Calculated properties

Crystal  Symmetry  Case  Functional  Remark  Result
GaMe3 adsorbed on hydroxylated monoclinic HfO2(-111), with 2.3 terminal OH and 2.3 bridging OH per nm²  -  0.76 intact molecules per nm²  r²SCAN+rVV10  not checked against measurements  adsorption energy (negative if bound) -1.34 eV
bare (0001) face of ruthenium  -  bis(cyclopentadienyl)dimethylhafnium adsorbed on a full inhibitor layer of pyridine (bound by pyridine → pyridine*; 2.5 per nm²), 1.57 nm² periodic slab model  rev-vdW-DF2//r²SCAN+rVV10  not checked against measurements  molecular adsorption energy (negative if bound) -0.67 eV
α-cristobalite SiO2(101) with 4.9 OCH3 per nm²  -  reaction OMe* + aniline → NHPh* + MeOH, 1.63 nm² cell, gas at 10 Pa  transition-state theory on optB88-vdW//r²SCAN+rVV10  not checked against measurements  log10 of the rate constant of desorption of the gaseous product in s⁻¹ (250 °C) 12.9
bare (111) face of copper  -  (cyclopentadienyl)tris(dimethylamido)hafnium adsorbed on a full inhibitor layer of ethanol (bound by EtOH → C2H5O* + ½ H2; 4.7 per nm²), 1.48 nm² surface unit cell, gas-phase pressure of 10 Pa  transition-state theory on r²SCAN+rVV10  not checked against measurements; with estimated vibrations  log10 of the equilibrium fractional coverage by the intact molecule, ignoring reactions (250 °C) -10.6
diamond cubic Si  Fd-3m  interstitial nitrogen paired with interstitial carbon, charge 0, spin 1/2, about Cs symmetry, nucleus: C with 3 Si at 1.79 to 1.84 Å, part of the defect and with the most spin  r²SCAN on HSE06 geometries  in a test radical the isotropic part was over 25% off the all-electron value  isotropic ¹³C hyperfine coupling a 94.1 MHz; axial ¹³C hyperfine coupling b (A∥ = a + 2b) 49.4 MHz
amorphous InGaZnO4 with a low mass density of 4.75 g cm⁻³  -  Zn atom (bonded to 4 O; 3.30 Å from the defect) at an O vacancy holding one H (charge -1; as H on metal; the missing O was bonded to 2 In and 1 Ga; nearest metals Ga at 1.9 Å, In at 2.0 Å, In at 2.2 Å, Zn at 3.3 Å and Zn at 3.4 Å)  r²SCAN  not checked against measurements; a learned potential made the glass; the structure isn't a minimum in HSE06; metals trap two of the electrons, and in HSE06 such forms are almost never as stable as charge +1; without the cell's charged background, about 0.2 eV higher per unit of positive charge; with the core hole its sign may differ  initial-state Zn 1s binding-energy shift (relative to its element's mean in the defect-free film) 0.34 eV; initial-state Zn 1s binding-energy shift (relative to the same atom without the defect) 0.13 eV
Si–N bond cleavage in the silicon nitride cluster model Si(NH2)2F-NHSiH3 by HF with H3PO4 in aqueous solution  -  3 more waters included explicitly, 1 mol dm⁻³ etchant with its components already associated, proceeds associatively  ωB97M-V/C-PCM//B3LYP-D4  this method missed its lab check  Gibbs energy of the reactant complex relative to the separated reactants (25 °C) 13.1 kJ/mol; Gibbs energy of the first transition state relative to the separated reactants (Si-F forms, 25 °C) 26.0 kJ/mol; Gibbs energy of the first intermediate relative to the separated reactants (adduct, 25 °C) -53.5 kJ/mol; Gibbs energy of the second intermediate relative to the separated reactants (adduct, 25 °C) -61.5 kJ/mol; Gibbs energy of the third transition state relative to the separated reactants (Si-O forms, 25 °C) -33.9 kJ/mol; Gibbs energy of the third intermediate relative to the separated reactants (adduct, 25 °C) -64.7 kJ/mol
ZrO2:La,V (6.25 and 6.25 cat%, respectively) in the monoclinic P21/c phase  -  σ = 0, single SQS configuration, Zr28La2V2O64  LDA  -  mean static permittivity (at fixed strain) 22.2; lowest principal static permittivity (at fixed strain) 17.7; middle principal static permittivity (at fixed strain) 23.4; highest principal static permittivity (at fixed strain) 25.7
beta-Si3N4  P63/m  interstitial Mn  r²SCAN  a lower state may be missing  local moment on the Mn atom (charge +2, in its PAW sphere) 4.50 μB; local moment on the Mn atom (charge +1, in its PAW sphere) 3.71 μB; local moment on the Mn atom (charge 0, in its PAW sphere) 3.03 μB; local moment on the Mn atom (charge -2, in its PAW sphere) 3.15 μB; local moment on the Mn atom (charge -3, in its PAW sphere) 3.39 μB; local moment on the Mn atom (charge -4, in its PAW sphere) 1.03 μB
Ni substituting for Si at the Σ3 (111)[1-10] symmetric tilt grain boundary in fluorite NiSi2  -  most stable site, one antisite atom per 0.88 nm²  r²SCAN  -  shortest Ni-Ni distance from the antisite atom 2.41 Å; shortest Ni-Si distance from the antisite atom 2.45 Å; Bader charge of the Ni antisite atom -0.05 e; Voronoi volume of the Ni antisite atom 13.3 Å³
loss of one H atom from adsorbed NH3 to the Rh(111) surface, leaving NH2* and H*, at a chlorine precoverage of 7.0 atoms per nm²  -  periodic surface cell of 1.01 square nanometres  harmonic transition-state theory on r²SCAN+rVV10//rev-vdW-DF2  the same calculation in rev-vdW-DF2 missed its lab check on clean surfaces' barriers; the slab's lower magnetic state isn't used  log10 of the forward rate constant in s⁻¹ (200 °C) -6.2; log10 of the forward rate constant in s⁻¹ (300 °C) -2.9; log10 of the forward rate constant in s⁻¹ (400 °C) -0.5; log10 of the backward rate constant in s⁻¹ (300 °C, per site at unit coverages) 5.0; log10 of the reaction probability per collision from the gas (300 °C, if the layer doesn't block it) -9.4
SiO2 on 4H-SiC(11-20)  -  O atom (bonded to 2 Si at 1.62 to 1.63 Å with an angle of 139°; 3.2 Å from the defect's centre; 3.5 Å into the amorphous SiO2 from the interface) at interstitial C (charge -1; spin moment 1 μB; 4.5 Å into the amorphous SiO2 from the interface) in a stack  PBEsol ΔSCF on HSE06 geometries  atoms' shifts narrowly missed their lab check; one small model of the interface  initial-state part of the O 1s shift (relative to the mean line inside the amorphous SiO2 without the defect) -0.08 eV; final-state (screening) part of the O 1s shift (relative to the mean line inside the amorphous SiO2 without the defect) -0.15 eV
zinc blende AlN with compensating cation and N vacancies on 4.17% and 4.17% of their respective sites  -  Al46N46 supercell, zero stress  LDA  -  lattice constant a 4.359 Å
antipolar Pbca phase of HfO2 with Al substituted on 6.25% of the cation sites and 1.56% of the O sites vacant for charge compensation  -  polar-phase (111) in-plane lattice, ε_∥ = -1%, this phase in its lowest-energy epitaxial orientation, single quasirandom Hf30Al2O63 supercell  r²SCAN+rVV10  not checked against measurements  energy relative to the polar Pca21 film -6.4 meV per formula unit
amorphous oxide with a metal composition of In:Ga:Zn = 1:3:2  -  O atom (bonded to 1 In and 2 Ga at 1.83 to 2.35 Å), quenched structure 4, no defects  HSE06 on r²SCAN geometries  such values missed their lab check; a learned potential made the glass  quadrupole coupling C_Q of ¹⁷O 5.39 MHz
gaseous CHF2CHF  -  name: 1,2,2-trifluoroethyl radical  CCSD(T)//ωB97X-D3(BJ)  not checked against measurements  vertical ionization energy 9.91 eV; vertical electron affinity 0.37 eV; adiabatic electron affinity (the anion is in loosely held pieces) 1.92 eV; anion vertical detachment energy (the anion is in loosely held pieces) 4.60 eV
the aqueous equilibrium [WO(O2)2(H2O)2] ⇌ [WO(O2)2(OH)(H2O)]⁻ + H⁺  -  ligand, in any protonation state: peroxide  ωB97M-V/SMD//B3LYP-D4 with 12 explicit outer waters  this method missed its lab check; the method's mean absolute error on like measurements is 1.6 log units  pKa at 25 °C -1.1; standard Gibbs energy of reaction at 25 °C -6.2 kJ/mol
V  Im-3m  N trapped at a vacancy, equilibrated vacancies, P_NH3 = P_H2 = 1 bar, provided no compound phase forms  PBEsol on rescaled r²SCAN geometries  not checked against measurements; run without spin, though r2SCAN would give the crystal moments; a site further from the vacancy may bind it more; beyond the dilute limit, so only a formal value  log10 of the solubility in N atoms per host atom (400 °C) -0.5; log10 of the solubility in N atoms per host atom (800 °C) 0.6
splitting of chemisorbed CH2C(CH2)NH into adsorbed CH2C(CH2)N and a hydrogen adatom on Si-terminated CoSi2(111)  -  -  harmonic transition-state theory on rev-vdW-DF2  this method missed its lab check on barriers  log10 of the forward rate constant in s⁻¹ (200 °C) 4.4; log10 of the forward rate constant in s⁻¹ (300 °C) 5.9; log10 of the forward rate constant in s⁻¹ (400 °C) 6.9; log10 of the backward rate constant in s⁻¹ (300 °C, per site at unit coverages) 5.8
the reactant complex of the gas-phase reaction HfCl4 + cyclo[NHSiH2NHSiH2] → Hf(NHSiH2NHSiH2Cl)Cl3  -  singlet; second reactant: a molecular model of a silazane ring of two Si; surface modeled: silicon nitride  PBE0-D3(BJ)//ωB97X-D3(BJ)  not checked against measurements; a structure keeps a stray imaginary mode  enthalpy at 298 K relative to the separated reactants -86.7 kJ/mol
cobalt-doped tetragonal Hf0.5Zr0.5O2 (space group P42/nmc) with Co on 3.12% of its cation sites and compensating vacancies on 1.56% of its O sites  -  σ = 0, single SQS configuration, Zr16Hf15CoO63  r²SCAN  the same calculation in r2SCAN+rVV10 missed its lab check; the cell is held, and may deform if free  mean static permittivity (at fixed strain) 70.0; lowest principal static permittivity (at fixed strain) 19.2; middle principal static permittivity (at fixed strain) 90.4; highest principal static permittivity (at fixed strain) 100.6
clean silicon (001) 2×1 surface with one carbon atom in the nearest like top-layer site not bonded to the site  -  reaction SiH3CH3(g) → SiH2CH3* + H* (dissociative adsorption) at the two atoms of one dimer (bare Si and bare Si), 2.36 nm² simulation cell  RPBE//r²SCAN+rVV10  r2SCAN+rVV10 missed its lab check on barriers  activation barrier (from the adsorbed state) 0.27 eV; transition-state energy (relative to the separated reactants) 0.22 eV; reverse barrier 1.93 eV
Ir  Fm-3m  free-standing 2.32 nm thick (110) film, number of atomic layers N = 17  RPBE on rescaled r²SCAN geometries  not checked against measurements  excess energy over the bulk crystal (0 K) 0.206 eV/atom; excess energy per nominal surface area (0 K) 2.62 J/m²
gaseous AlMe2(acac)  -  name: (acetylacetonato)dimethylaluminium  ωB97M-V//ωB97X-D3(BJ)  not checked against measurements  vertical ionization energy 8.69 eV; adiabatic ionization energy 8.05 eV; vertical electron affinity 0.23 eV; adiabatic electron affinity 0.65 eV; anion vertical detachment energy 0.96 eV